Computed values

Formula, Symmetry, Case, Method, Result
TaSe₂, -, "neutral tantalum monovacancy in a sheet, 36 atoms per supercell", PBE, density of states within about 0.4 eV of the Fermi level 0.434 states/eV per atom
MoNi4, I4/m, "(110) surface, 4.1 Å film", WC, density of states within about 0.2 eV of the Fermi level 1.412 states/eV per atom